Calculated properties

r²SCAN+rVV10 gives SnCd4Ge2SiAs8 (P-4) a ρ of 5.49 g/cm³, a decomposition energy ΔE_d (compound minus competing phases) of 6 meV atom⁻¹ and a cohesive energy E_c of 3.04 eV per atom.